Calculated properties

Q: What does PBEsol give for O impurity in the Σ27 (115)/[1-10] symmetrical tilt grain boundary of fcc Cu (solute coverage of one atom per 1.00 nm²) (remark: only its sign in r2SCAN was checked against measurements)?
A: The Rice-Wang change in the work of separation per solute atom (negative if embrittling) (solute at its most stable site on either fracture surface) is -1.59 eV.

Q: What does r2SCAN give for a free-standing (111) slab, 1.24 nm thick, of nickel disilicide (Fm-3m, no. 225) (12 atomic layers, Si termination top and bottom, bulk-truncated d_12(Si–Ni) = 0.78 Å, ordered F adatoms (8 nm⁻²) on the top face only)?
A: The relaxed interlayer spacing (layers 1 and 2 from the top) is 0.892 Å, the relaxed interlayer spacing (layers 2 and 3 from the top) is 0.511 Å and the relaxed interlayer spacing (layers 3 and 4 from the top) is 1.707 Å.